Calculated properties

We ran r2SCAN on orthorhombic Ce2Ru2In3 intermetallic in Pnma, no. 62 and found that its electrons per atom (filled shells, Ce 5d) is 2.3, its band centre from the Fermi level (filled shells, Ce 5d) is -2.54 eV, its electrons per atom (filled shells, Ce 4f) is 1.2, its band centre from the Fermi level (filled shells, Ce 4f) is -0.98 eV, its electrons per atom (filled shells, Ru 4d) is 7.3 and its band centre from the Fermi level (filled shells, Ru 4d) is -2.17 eV.

When WMo3Te2Se6 in P-6m2 is calculated with r2SCAN+rVV10, the electrons per atom (filled shells, W 5d) is 5.3, the band centre from the valence band top (filled shells, W 5d) is -2.41 eV, the electrons per atom (filled shells, Mo 4d) is 5.2, the band centre from the valence band top (filled shells, Mo 4d) is -3.28 eV, the electrons per atom (filled shells, Te 5s) is 1.8 and the band centre from the valence band top (filled shells, Te 5s) is -11.36 eV.

We ran r2SCAN+rVV10 on orthorhombic Si2H6S in Pbcn, no. 60 and found that its electrons per atom (filled shells, Si 3p) is 2.4, its band centre from the valence band top (filled shells, Si 3p) is -2.90 eV, its electrons per atom (filled shells, H 1s) is 1.1, its band centre from the valence band top (filled shells, H 1s) is -3.38 eV, its electrons per atom (filled shells, S 3p) is 4.6 and its band centre from the valence band top (filled shells, S 3p) is -1.65 eV.

We ran r2SCAN on 6H-perovskite Ba3ZnOs2O9 and found that its electrons per atom (filled shells, O 2p) is 5.1 and its band centre from the valence band top (filled shells, O 2p) is -3.60 eV.

We ran r2SCAN on monoclinic Y6GaP2S3 in C2/m, no. 12 and found that its electrons per atom (filled shells, Y 4d) is 2.0, its electrons per atom (filled shells, Ga 4s) is 1.2, its band centre from the Fermi level (filled shells, Ga 4s) is -6.05 eV, its electrons per atom (filled shells, Ga 4p) is 2.4, its band centre from the Fermi level (filled shells, Ga 4p) is -1.15 eV and its electrons per atom (filled shells, P 3p) is 4.0.

When orthorhombic Ba4PdZn3 intermetallic in Pmm2, no. 25 is calculated with r2SCAN, the electrons per atom (filled shells, Ba 5p) is 6.0, the band centre from the Fermi level (filled shells, Ba 5p) is -14.35 eV, the electrons per atom (filled shells, Pd 4d) is 9.7, the band centre from the Fermi level (filled shells, Pd 4d) is -2.82 eV, the electrons per atom (filled shells, Zn 3d) is 10 and the band centre from the Fermi level (filled shells, Zn 3d) is -7.32 eV.

When monoclinic thulium uranium oxide (Tm3U2O10) in C2/m, no. 12 is calculated with r2SCAN+U, the electrons per atom (filled shells, Tm 5d) is 1.1, the band centre from the valence band top (filled shells, Tm 5d) is -4.26 eV, the electrons per atom (filled shells, U 6d) is 1.5, the band centre from the valence band top (filled shells, U 6d) is -5.03 eV, the electrons per atom (filled shells, U 5f) is 2.4 and the band centre from the valence band top (filled shells, U 5f) is -2.73 eV.

We ran r2SCAN+rVV10 on monoclinic rubidium potassium protactinium sulfide (RbK2PaS4) in P2/m, no. 10 and found that its electrons per atom (filled shells, Rb 4p) is 6.0, its band centre from the valence band top (filled shells, Rb 4p) is -9.64 eV, its electrons per atom (filled shells, K 3p) is 6.0, its band centre from the valence band top (filled shells, K 3p) is -13.18 eV, its electrons per atom (filled shells, Pa 6d) is 2.7 and its electrons per atom (filled shells, Pa 5f) is 1.7.

When NaRaIrH6 in F-43m is calculated with r2SCAN, the electrons per atom (filled shells, Ir 5d) is 8.2, the band centre from the valence band top (filled shells, Ir 5d) is -1.06 eV, the electrons per atom (filled shells, H 1s) is 1.3 and the band centre from the valence band top (filled shells, H 1s) is -2.17 eV.

We ran r2SCAN+U on trigonal mercury nickel cobalt fluoride (HgNiCoF6) in P-31c, no. 163 and found that its electrons per atom (filled shells, Hg 5d) is 9.9, its band centre from the valence band top (filled shells, Hg 5d) is -4.73 eV, its electrons per atom (filled shells, Ni 3d) is 8.1, its band centre from the valence band top (filled shells, Ni 3d) is -2.49 eV, its electrons per atom (filled shells, Co 3d) is 7.1 and its band centre from the valence band top (filled shells, Co 3d) is -2.09 eV.

We ran r2SCAN+rVV10 on triclinic C8H7N5O2 in P-1, no. 2 and found that its electrons per atom (filled shells, N 2p) is 2.8 and its band centre from the valence band top (filled shells, N 2p) is -4.48 eV.

We ran r2SCAN+rVV10 on SrFeB in P4/nmm and found that its electrons per atom (filled shells, Fe 3d) is 6.9, its band centre from the Fermi level (filled shells, Fe 3d) is -2.42 eV, its electrons per atom (filled shells, B 2p) is 2.8 and its band centre from the Fermi level (filled shells, B 2p) is -3.19 eV.